Calculated properties

At the LDA level, Ce1 Co2 Mg1 P2 (P-3m1, #164) shows an average DOS within approximately ±0.2 eV of the Fermi level of 1.342 states/eV per atom.
At the PBEsol level, Al1 In4 Sb5 (I-4, #82) shows an enthalpy of formation of -0.08 eV/atom.